DFT results

Calculations on the (0001) surface of SrNi4O8 (R-3m) with HSE06, as a correction to r²SCAN+U (remark: about 3.3 eV more on a face of like energy) yield a depth of the HSE06 conduction band minimum below the vacuum level of 1.57 eV and an ionisation potential at the HSE06 level of 3.23 eV. With r²SCAN+U, we obtain for Ni2Te3O8 (No. 15) an elastic shear modulus of 38 GPa and a Young's modulus E of 94 GPa. With r2SCAN meta-GGA, we obtain for LiAlTiO4 (No. 95) a density of 3.55 g/cm³, an energy relative to the most stable decomposition products of 34 meV per atom and an E_coh per atom of 6.13 eV/atom. Calculations on Ho2Co2SnC (Immm) with r2SCAN meta-GGA yield a density of 9.02 g/cm³, an energy relative to the most stable decomposition products of 115 meV per atom and a DOS at the Fermi level of 0.57 per eV per atom. Calculations on the (110) surface of Al4CON2 (I-42m) with r²SCAN+rVV10 (remark: from the mean of two faces 0.6 eV apart) yield an electron affinity χ from a semilocal functional of 3.22 eV and a semi-local DFT ionization potential (IP) of 5.66 eV. With r²SCAN+rVV10, we obtain for Bi3Se2Br (No. 65) a density of 8.22 g/cm³, an energy relative to the most stable decomposition products of 251 meV per atom, an E_coh per atom of 2.61 eV/atom and a DOS at the Fermi level of 0.38 per eV per atom. With r²SCAN+rVV10, we obtain for ZnIn2SnO6 (No. 146) a hole DOS mass of 8.28 mₑ, a smallest splitting between the lowest and next conduction bands near the conduction band minimum of 4.16 eV, an energy of the next band above the CBM at the same k-point, relative to the CBM of 4.26 eV, a mh* along the lightest direction of 3.20 mₑ, a largest principal effective mass of holes of 5.41 mₑ and a splitting between the top two valence bands at the VBM of 0.11 eV. With r²SCANh, with r²SCAN's spin-orbit correction, we obtain for PbMg7Zn24O32 (No. 1) (wavelength: 470, thickness: 1000, diameter: 30, bias: 2, gap: own, bands: semilocal) a calculated bandgap of the photodiode absorber of 2.10 eV. Calculations on a (01-1)-oriented surface of BiZr2NbO8 (No. 2) (slab: large) with the study of adsorption in HSE06 (starting from r²SCAN+rVV10's structures) yield a HSE06 adsorption energy of CO of -0.20 eV. Calculations on AgIn3P2Te2 (Cm) with HSE06 hybrid DFT yield a calculated bandgap energy of 0.12 eV. Calculations on Ni2InO4 (Fd-3m) with r²SCAN, for its lowest face yield a surface energy γ of 1.17 J/m² and a work function of 4.98 eV. Calculations on CeNi2GeN (No. 63) with r2SCAN meta-GGA yield a compression modulus of 168 GPa. With r2SCAN meta-GGA, we obtain for MgRu2O6 (P-31m) a density of 5.44 g/cm³, an energy relative to the most stable decomposition products of 50 meV per atom and an E_coh per atom of 4.96 eV/atom. Calculations on a (101)-oriented surface of Hf2Zr3N4 (No. 12) with r2SCAN meta-GGA yield an E_surf of 1.60 J/m². Calculations on Os2Al3 (No. 139) with r2SCAN meta-GGA yield a density of 11.21 g/cm³, an energy relative to the most stable decomposition products of 12 meV per atom, an E_coh per atom of 5.96 eV/atom and a DOS at the Fermi level of 0.29 per eV per atom. Calculations on AgIn2AsTe2 (No. 119) with the study of doping limits (r²SCAN, against HSE06's band edges) yield an n-type Fermi-level limit below EC of -0.329 eV and a p-type pinning level E_pin − E_VBM of 0.09 eV.